Computed values

Co3Pt4Cu (space group P4/mmm, no. 123) by HSE06 hybrid DFT => polycrystalline transverse sound velocity 2.032 km/s, θD from elastic constants 281.7 K
Li2UO4 (space group Cmmm, no. 65) by DFT (PBEsol) => polycrystalline transverse sound velocity 2.096 km/s, θD from elastic constants 298.2 K